{"formula": "BC4Ga3K4", "sg": "Imm2", "xc": "HSE", "remark": "doubtful: the cell and its end members may not have kept one structure", "ΔE_mix vs. P63/mmc KBC and P63/mmc KGaC [meV/atom]": 123.2}